Calculated properties

Task: estimate the r2SCAN meta-GGA result for molybdenum incorporated on the hafnium sublattice (Mo_Hf) (site 4 of 4) in Hf4Ti3CN6 (space group R3m, No. 160) (25% Mo).
Answer: cell parameter a 3.123 Å, lattice parameter c 52.86 Å, average distance from the impurity site to the 6 nearest atoms 2.191 Å and relative change in volume per atom -2.320 %

Q: What does r2SCAN meta-GGA give for sodium incorporated on the magnesium sublattice (Na_Mg) in pseudobrookite-type magnesium dititanate (1 in 6)?
A: The cell parameter a is 3.724 Å, the unit-cell parameter b is 9.811 Å, the lattice parameter c is 10.06 Å, the average distance from the impurity site to the 6 nearest atoms is 2.216 Å and the relative change in volume per atom is 1.183 %.

Q: What does r2SCAN meta-GGA give for cadmium incorporated on the indium sublattice (Cd_In) (next to 3 P and 1 Sb) in In3Al3P5Sb (space group Pm, No. 6) (1 in 6)?
A: The cell parameter a is 5.833 Å, the unit-cell parameter b is 3.998 Å, the lattice parameter c is 12.38 Å, the average distance from the impurity site to the 4 nearest atoms is 2.602 Å and the relative change in volume per atom is -0.568 %.

Q: What does r2SCAN meta-GGA give for arsenic incorporated on the indium sublattice (As_In) in copper indium telluride (CuInTe2) (space group I-42d, No. 122) (1 in 8)?
A: The cell parameter a is 6.242 Å, the lattice parameter c is 12.44 Å, the average distance from the impurity site to the 4 nearest atoms is 2.834 Å and the relative change in volume per atom is 0.109 %.

Q: What does r2SCAN meta-GGA give for mercury incorporated on the copper sublattice (Hg_Cu) in NaCuZrS3 (space group Cmcm, No. 63) (1 in 6)?
A: The cell parameter a is 3.707 Å, the unit-cell parameter b is 13.08 Å, the lattice parameter c is 9.903 Å, the average distance from the impurity site to the 4 nearest atoms is 2.490 Å and the relative change in volume per atom is 2.198 %.

Q: What does HSE06 hybrid DFT give for Cd3Zn2Te5 (space group Cm, No. 8)?
A: The cell parameter a is 15.01 Å, the unit-cell parameter b is 4.511 Å, the lattice parameter c is 11.08 Å, the density is 5.623 g/cm^3, the mean nearest-neighbour (NN) spacing is 2.716 Å and the cell angle beta (conventional cell) is 119.4 degrees.

Task: estimate the r2SCAN meta-GGA result for silver incorporated on the lead sublattice (Ag_Pb) (site 4 of 4) in Pb4Sn2SeTe5 (space group P3m1, No. 156) (1 in 12).
Answer: cell parameter a 4.515 Å, lattice parameter c 22.09 Å, average distance from the impurity site to the 6 nearest atoms 3.119 Å and relative change in volume per atom -2.572 %

Q: What does r2SCAN meta-GGA give for CaMg4Pd2 (space group P42/mnm, No. 136)?
A: The cell parameter a is 8.133 Å, the lattice parameter c is 4.448 Å, the density is 3.952 g/cm^3, the mean nearest-neighbour (NN) spacing is 2.772 Å and the smallest interatomic separation is 2.722 Å.